Computed values

Crystal, Symmetry, System, Functional, Remark, Eb of the most stable configuration found (Eb > 0 for attraction) [eV]
Ru, P6_3/mmc, "Cu-N pair (Cu on Ru's site and interstitial N), supercell size: 96 sites", RPBE on rescaled r2SCAN geometries, not checked against measurements, 0.266